Computed values

hybrid DFT (HSE06) run on As vacancy with added F near the Al2O3/Ga-terminated GaAs(001) interface, 1.7 Å into the GaAs from interface 1, the upper cation-terminated (001) face of GaAs against Al2O3 (remark: one site in one model; one charge is only metastable; includes a wider rearrangement of the stack; its depth differs with its charge; this method missed its lab check) finished: +1/0 trap level above the GaAs valence band edge = -0.27 eV, 0/-1 trap level above the GaAs valence band edge = 1.63 eV
DFT (r2SCAN) run on W substituting for Si at the (131) twin boundary in C54 TiSi2, 1.37 solute atoms per nm², with a the shortest axis and c the longest (remark: not checked against measurements) finished: ΔE_seg, most stable site, referenced to the like site in bulk TiSi2 (negative for binding) = -0.92 eV
rev-vdW-DF2 run on cleavage of hydrogen from surface-bound Ni(C2H5)Cl, with Ni(C2H4)Cl and H both staying adsorbed, on Ni2Al3(10-11) terminated by aluminum (remark: the barrier may be too low, as DFT didn't follow the whole path) finished: transition-state C–H bond length for the bond being broken = 1.54 Å, absolute value of the transition-state imaginary frequency, frozen slab = 847 cm-1, transition-state net Bader charge of the adsorbate = -2.53 e, zero-point energy correction to the forward activation energy = -0.07 eV
PBEsol ΔSCF on HSE06 geometries run on a-HfO2/a-Al2O3 stack, O atom (bonded to 1 Al at 1.71 Å and 1 Hf at 1.95 Å with an angle of 152°; 3.2 Å from the defect's centre; 0.4 Å into the amorphous HfO2 from the interface) at an O vacancy with added F (charge +1; 0.1 Å into the amorphous Al2O3 from the interface) in a stack (remark: atoms' shifts narrowly missed their lab check; one small model of the interface; includes a wider rearrangement of the stack; atoms move off their sites) finished: E_B − ⟨E_B⟩ for O 1s (average taken inside the amorphous HfO2 without the defect) = -0.53 eV, O 1s ΔBE (initial-state part, ref. mean BE inside a-HfO2 without the defect) = -0.93 eV, final-state contribution to the O 1s core-level shift relative to the mean line inside defect-free amorphous HfO2 = 0.40 eV
r²SCAN+rVV10//rev-vdW-DF2 run on adlayer of PtCp on Pt(111), 1.69 nm² cell (remark: not checked against measurements; at best metastable in rev-vdW-DF2; a forced packing, past saturation) finished: E_f per adsorbate at 5.9 nm⁻² (average, referenced to Pt(s), CH4(g) and H2(g)) = 6.80 eV
RPBE on r²SCAN geometries run on W (Pm-3n, no. 223), Au solute (remark: the same calculation in r2SCAN missed its lab check on differences between solutes) finished: equilibrium vacancy-mechanism diffusion activation energy Q, measured from its lowest-energy site = 6.20 eV
RPBE ΔSCF on r²SCAN+rVV10 geometries run on bare Mo(110), C atom (bonded to 3 H and Si; one of 3 alike) of intact adsorbed SiMe3F, coverage 0.89 per nm² (remark: not checked against measurements; at best metastable, as a reacted form is lower; the hole is probably overscreened in this small cell) finished: core-level C 1s binding-energy shift (relative to C bonded to 3 H and Si in gaseous SiMe3F, after adding the adsorbate-free surface's work function) = -1.11 eV
DFT (r2SCAN) run on hexagonal La2O3 (P-3m1), N on O's site next to a vacancy of La, charge +1, at a 4-fold site of O, C1 symmetry, atom: the defect's N, with 2 O and 3 La as neighbours finished: on-site IFC along the stiffest principal axis (rest of the lattice fixed) = 36.0 eV/Å², on-site IFC (intermediate axis, other atoms fixed) = 22.0 eV/Å², on-site force constant along the softest direction (all other atoms fixed) = 1.31 eV/Å²
r²SCAN on HSE06 geometries run on zinc-blende GaAs (F-43m), As on Ga's site next to Ga on As's site, charge +1, spin 1/2, about Cs symmetry, nucleus: Ga with 3 As at 2.43 to 2.48 Å and 1 Ga at 2.49 Å, 2.49 Å from the atom with the most spin, mean of 2 alike (remark: probably depends on the cell's size; sensitive to the k-mesh; the isotropic part lacks core polarization; in a test radical the isotropic part was over 25% off the all-electron value) finished: ⁶⁹Ga isotropic hyperfine coupling = 168 MHz, b(⁶⁹Ga) (axial hf term, A∥ = a + 2b) = 37.1 MHz
hybrid DFT (HSE06) run on a Si vacancy near the interface of nitrided SiO2 on the polar faces of 4H-SiC, 3.2 Å into the 4H-SiC from interface 1, the Si face, (0001), of 4H-SiC against nitrided SiO2, at a site bonded to 4 C (remark: one site in one model; the defect moves or rebonds away from this site; a broken-symmetry spin state; this method missed its lab check) finished: defect level (0/-2) above E_V of 4H-SiC = 2.16 eV, 0/-2 charge-transition level with respect to the 4H-SiC CBM, positive below it = 0.98 eV, E_t − E_v (0/-2), a-SiO2 = 4.68 eV, (0/-2) charge transition level below the CBM of amorphous SiO2 = 2.79 eV
rev-vdW-DF2 run on H-passivated Si(100)-2×1 surface made up of H–Si–Si–H dimers, band of the Hf-N stretch of N bonded to two C and Hf (mixed with the rock of CH3 bonded to C; skeletal bend at N bonded to two C and Hf; one mode per cell) at the reacting site after the step Si-H* + Hf(NEt2)4 → Si-Hf(NEt2)3* + HNEt2, 1.2 nm² cell (remark: the product may have lower forms) finished: mean internuclear distance r of the bonds taking part in the stretch = 2.020 Å
HISS run on self-trapped holes (a peroxide at charge +2) in amorphous In-Ga oxide (In:Ga = 1:5), on atoms within a few Å of an O site at the top of the valence band, originally bonded to Ga at 1.77 Å, Ga at 1.78 Å, Fermi level at the conduction band minimum, against the perfect film (remark: a learned potential made the glass; not checked against measurements, and a related check on crystals missed; one site in one model) finished: formation energy of the defect in the +2 charge state = 4.98 eV
ωB97M-V with measured sublimation enthalpies and rev-vdW-DF2's formation energy of the solid run on reaction 3 Mo(C6H6)2(g) + SiHCl3(g) + H2(g) → Mo3Si(s) + 6 C6H6(g) + 3 HCl(g) (remark: this method missed its lab check) finished: ΔH_rxn(298 K) = -5.45 eV
DD-PBE0 on HSE06 geometries run on wurtzite GaN (P63mc), Li on Ga's site next to S on N's site, charge +1, spin 1, about Cs symmetry, nucleus: S with 3 Ga at 2.26 to 2.29 Å and 1 Li at 2.29 Å, part of the defect, 3.13 Å from the atom with the most spin finished: ³³S nuclear quadrupole coupling constant = 4.71 MHz, net unpaired spin inside the atomic Voronoi polyhedron = 0.084 electrons
binary-encounter-Bethe (BEB) theory on Hartree-Fock orbitals with an ωB97M-V threshold run on gaseous TaH2, name: tantalum dihydride (remark: not checked against measurements; a ground state's spin is unsure) finished: total electron-impact ionization cross section Q_ion(8 eV) = 0.0677 Å²
PBEsol ΔSCF on r²SCAN+rVV10 geometries run on dried amorphous SiO2, with strained, exposed Si and 1.4 free OH per nm², C atom (bonded to 3 H and N; one of 10 alike) of intact adsorbed Ta(NMe2)5, coverage 0.69 per nm² (remark: its lab check passed, but had no case like this; one small patch, and a learned potential made the glass; the surface is metastable, as it has a lower form; at best metastable, as a reacted form is lower) finished: C 1s BE (vs. E_vac of the adsorbate-free surface, one-point calibration to experiment) = 291.64 eV
harmonic transition-state theory on rev-vdW-DF2 run on the reaction CH3NC(CH3)NCH2* → CH3NC(CH3)N* + CH2* on Ni/Si-terminated NiSi(010) (axes b < a < c) (remark: this method missed its lab check on barriers) finished: log10 of the forward rate coefficient in s⁻¹ at 200 °C = 0.0, log10 of the forward rate coefficient in s⁻¹ at 300 °C = 2.5, log10 of the forward rate coefficient in s⁻¹ at 400 °C = 4.3, log10(k_rev/s⁻¹) at 300 °C, per site at unit coverages = 0.1, log10 of the probability of reaction per surface impingement from the gas at 300 °C = 0.0
r²SCAN with a full core hole run on In-Ga-Zn oxide (amorphous, 2:1:3 metal atomic ratio), O atom (of a hydroxyl; neighbours Ga at 1.90 Å (which has 4 O), In at 2.61 Å (6 O); H at 0.984 Å; 0.98 Å from the defect) at interstitial H (charge +1; as a hydroxyl; nearest metals Ga at 2.4 Å, In at 2.6 Å, In at 2.7 Å, In at 2.8 Å and In at 3.1 Å) (remark: such values missed their lab check; a learned potential made the glass) finished: change in oxygen K-edge X-ray absorption onset energy from that of the same atom without the defect = 1.77 eV, O K-edge XAS spectral centroid relative to that of the same atom in the absence of the defect = 1.02 eV
harmonic transition-state theory on RPBE//rev-vdW-DF2 run on reaction IrCp(CO)2* → IrCp(CO)* + CO* on Ir(211) precovered with 7.7 CO per nm², 1.82 nm² cell (remark: an adsorbate's ring lies on the surface, and has nearly left its metal; an adsorbed state may be short-lived; may be too fast, as any rise to the separated fragments isn't counted; the reactant is unbound in this method, so this means little) finished: log10 of the forward rate coefficient in s⁻¹ at 200 °C = 12.0, log10 of the forward rate coefficient in s⁻¹ at 300 °C = 12.1, log10 of the forward rate coefficient in s⁻¹ at 400 °C = 12.2
B3LYP-D4/C-PCM run on the transition state in the aqueous cleavage of the Ge-Ge bond of GeH2(GeH3)-GeH3 (a cluster model of germanium) by water, 1 further explicit water, in pure water, direct path with no adduct; at this point: Ge-O forms, Ge-Ge breaks and H transfer finished: Ge-Ge bond distance (bond to the leaving group) = 3.020 Å, magnitude of the imaginary wavenumber = 160 cm-1, internuclear distance of the nascent Ge–O bond = 2.022 Å, angle between the incoming and leaving groups at the reaction center = 77 °
DD-PBE0 on HSE06 geometries run on BN (F-43m), C on N's site next to a vacancy of N, charge -1, spin 1/2, about Cs symmetry, nucleus: C with 4 B at 1.56 to 1.59 Å, part of the defect, 3.86 Å from the atom with the most spin finished: isotropic HFCC for ¹³C = -3.26 MHz, ¹³C anisotropic hyperfine parameter b (A∥ = a + 2b) = 0.67 MHz, net unpaired spin inside the atomic Voronoi polyhedron = -0.001 electrons
hybrid DFT (HSE06) run on fluorine incorporated in place of oxygen in an amorphous oxide of In, Ga and Zn in the atomic ratio 2:2:1, at an O site originally bonded to In at 2.10 Å, In at 2.11 Å, In at 2.16 Å, In at 2.65 Å, Fermi level at the conduction band minimum, against ½F2 and ½O2 (remark: a learned potential made the glass; not checked against measurements; one site in one model) finished: formation energy of the defect in the +1 charge state = -0.92 eV
LAK on r²SCAN geometries run on amorphous indium-gallium oxide (2:1 In:Ga), O atom (of a hydroxyl; neighbours In at 2.09 Å (which has 4 O), In at 2.35 Å (7 O), In at 2.53 Å (6 O); H at 0.974 Å; 0.97 Å from the defect) at interstitial H (charge -1; as a hydroxyl; nearest metals Ga at 2.3 Å, In at 2.4 Å, In at 2.5 Å, In at 2.7 Å and In at 2.8 Å) (remark: such values missed their lab check; a learned potential made the glass; it may ionize in a larger cell; metals trap two of the electrons, and in HSE06 such forms are almost never as stable as charge +1; the sign means little, as η is near 1) finished: nuclear quadrupole coupling constant C_Q of ¹⁷O = -3.97 MHz, asymmetry parameter η of the electric field gradient tensor = 0.75
PBEsol (partly with r²SCAN force constants) + T-matrix and Boltzmann transport run on zinc-blende InAs, In-site Ni, neutral, 3 unpaired electrons, 1e20 defects/cm³ (remark: the same calculation in r2SCAN missed its lab check; leaves out scattering by the defect's spin or reorientation; the change in the bonds probably reaches beyond the atoms calculated; from a small supercell, whose images affect the defect strongly; the host's gap nearly or wholly closes in this functional; sensitive to a small gap between the defect's levels) finished: drop in κ_lat at T = 300 K = 34 %, Δ(1/κ) at 300 K = 25 m K/kW